DFT results

Task: estimate the PBEsol result for a neutral N vacancy (site 8 of 8) in ZrGe2Si3N8 [Pm] (42-atom cell).
Answer: mean outward relaxation of the nearest neighbours around the defect -0.066 angstrom and greatest distance moved by any host atom 0.108 angstrom

Q: What does PBEsol give for the point defect V(Cu)⁰ in Cu2GaAlO4 [P-3m1, trigonal] (biaxially strained by -1.2% in the (0001) plane, cell of 32 atoms)?
A: The mean outward relaxation of the nearest neighbours around the defect is 0.039 angstrom and the greatest distance moved by any host atom is 0.047 angstrom.

Q: What does PBEsol give for the point defect V(O)⁰ in rutile titania (periodic cell with 24 atoms)?
A: The mean outward relaxation of the nearest neighbours around the defect is 0.330 angstrom and the greatest distance moved by any host atom is 0.392 angstrom.

Task: estimate the r2SCAN result for the point defect V(P)⁰ (site 2 of 3) in ordered InP0.6As0.4 [Cm, monoclinic] (periodic cell with 30 atoms).
Answer: mean outward relaxation of the nearest neighbours around the defect -0.237 angstrom and greatest distance moved by any host atom 0.319 angstrom

Task: estimate the rev-vdW-DF2 result for the point defect V(Sb)⁰ in Ge2SbGaTe5 [P3m1, trigonal] (periodic cell with 36 atoms).
Answer: mean outward relaxation of the nearest neighbours around the defect -0.041 angstrom and greatest distance moved by any host atom 0.259 angstrom

Task: estimate the PBEsol result for the point defect V(P)⁰ (site 5 of 5) in In2Ga2AlP5 [Cm, monoclinic] (periodic cell with 30 atoms).
Answer: mean outward relaxation of the nearest neighbours around the defect -0.151 angstrom and greatest distance moved by any host atom 0.740 angstrom

Task: estimate the PBEsol result for the point defect V(Mo)⁰ (site 1 of 2) in molybdenum mononitride (MoN) [P63/mmc, hexagonal] (periodic cell with 32 atoms).
Answer: mean outward relaxation of the nearest neighbours around the defect 0.027 angstrom and greatest distance moved by any host atom 0.166 angstrom

Q: What does PBE give for the point defect V(In)⁰ (site 1 of 2) in InGa2N3 [P3m1, trigonal] (periodic cell with 36 atoms)?
A: The mean outward relaxation of the nearest neighbours around the defect is 0.071 angstrom and the greatest distance moved by any host atom is 0.088 angstrom.

Q: What does PBEsol give for the point defect Al(Cu)⁰ in AuCuAl4 [I422, tetragonal] (periodic cell with 24 atoms)?
A: The mean outward relaxation of the nearest neighbours around the defect is 0.081 angstrom and the greatest distance moved by any host atom is 0.113 angstrom.

Q: What does r²SCAN+D3(BJ) give for a neutral In-on-Se antisite (site 2 of 2) in γ-InSe [R3m] (28-atom cell)?
A: The mean outward relaxation of the nearest neighbours around the defect is -0.201 angstrom and the greatest distance moved by any host atom is 0.202 angstrom.

Task: estimate the r²SCAN+D3(BJ) result for a neutral S-on-Mo antisite in ZrMoS4 [P-6m2] (54-atom cell).
Answer: mean outward relaxation of the nearest neighbours around the defect 0.137 angstrom and greatest distance moved by any host atom 0.244 angstrom

Q: What does PBE give for the point defect V(O)⁰ (next to 2 Ta) in barium iron tantalate (Ba2FeTaO6) [P4/mmm, tetragonal] (periodic cell with 30 atoms) (remark: not the ground state)?
A: The mean outward relaxation of the nearest neighbours around the defect is 0.000 angstrom and the greatest distance moved by any host atom is 2.561 angstrom.

Q: What does PBE give for the point defect V(Mo)⁰ in Cr3Si-type trimolybdenum silicide (periodic cell with 32 atoms)?
A: The mean outward relaxation of the nearest neighbours around the defect is -0.041 angstrom and the greatest distance moved by any host atom is 0.145 angstrom.

Task: estimate the r2SCAN result for the point defect V(Ti)⁰ (site 2 of 2) in Hf2Ti3CN4 [R-3m, rhombohedral] (periodic cell with 40 atoms).
Answer: mean outward relaxation of the nearest neighbours around the defect 0.093 angstrom and greatest distance moved by any host atom 0.093 angstrom

Task: estimate the PBEsol result for the point defect V(K)⁰ in KNi2Se2 [I4/mmm, tetragonal] (periodic cell with 25 atoms).
Answer: mean outward relaxation of the nearest neighbours around the defect -0.015 angstrom and greatest distance moved by any host atom 0.096 angstrom

Task: estimate the PBE result for a neutral Mg-on-Si antisite in Mg2SnSiN4 [I-4] (40-atom cell).
Answer: mean outward relaxation of the nearest neighbours around the defect 0.272 angstrom and greatest distance moved by any host atom 0.273 angstrom